Calculated properties

Task: estimate the r²SCAN+rVV10 result for a surface Zn atom (bonded to 3 S, and to Cl of the adsorbate; 2.0 Å below the adsorbate-free surface's top heavy atom) beside reacted HCl (split into Cl (on Zn) and H (on S)) on zinc-blende ZnS(110) with one H₂S per outermost Zn, two thirds intact and one third as SH + H (coverage = 0.82/nm2) (remark: the surface is metastable, as it has a lower form; other products may be lower).
Answer: smallest bonded Zn–S distance 2.30 Å, maximum bond distance r_max(Zn–S) 2.37 Å and substrate–adsorbate bond distance d(Zn–Cl) 2.31 Å